* BiPZr2 (space group P63/mmc): r2SCAN L* 74, redness (a*) 0.00, colour coordinate b* 2, CIELAB chroma 2
* AgAu2Ta (space group P4/mmm): r2SCAN L* 82, redness (a*) 1, colour coordinate b* 12, CIELAB chroma 12
* Sc6SnSb5 (space group C2/m): r2SCAN+rVV10 L* 71, redness (a*) 1, colour coordinate b* -1, CIELAB chroma 1
* AgBa2Mg (space group Cmcm): r2SCAN L* 83, redness (a*) -3, colour coordinate b* 4, CIELAB chroma 5
* ordered PdGa0.5Al0.5 (space group P21): r2SCAN L* 79, redness (a*) -2, colour coordinate b* 3, CIELAB chroma 4
* HfNi2Si (space group P63/mmc): r2SCAN L* 71, redness (a*) -5, colour coordinate b* 0.00, CIELAB chroma 5
* Mo5Si3 (pentamolybdenum trisilicide) (space group P63/mcm): r2SCAN L* 77, redness (a*) 1, colour coordinate b* 1, CIELAB chroma 1
* Rh2NbSn (space group I4/mmm): r2SCAN L* 76, redness (a*) 1, colour coordinate b* -4, CIELAB chroma 4
* Pd20Si6Sr3 (space group Fm-3m): r2SCAN L* 76, redness (a*) 6, colour coordinate b* 6, CIELAB chroma 8
* Ge2Ni3 (space group Cmcm): r2SCAN L* 78, redness (a*) 0.00, colour coordinate b* 3, CIELAB chroma 3
* Mg6RhSb2 (space group P-62m): r2SCAN L* 74, redness (a*) 0.00, colour coordinate b* 7, CIELAB chroma 7
* Rh8ScY3 (space group R3m): r2SCAN L* 85, redness (a*) 5, colour coordinate b* -2, CIELAB chroma 5
* CaNSr (space group P21/m): r2SCAN+rVV10 L* 52, redness (a*) 3, colour coordinate b* -6, CIELAB chroma 7
* PtRhRu (space group Imm2): r2SCAN L* 91, redness (a*) -1, colour coordinate b* 2, CIELAB chroma 2
* UBi (space group Pm-3m): r2SCAN+rVV10 L* 77, redness (a*) -5, colour coordinate b* 8, CIELAB chroma 9
* BaPd2Zn2 (space group I4/mmm): r2SCAN L* 80, redness (a*) -4, colour coordinate b* 6, CIELAB chroma 7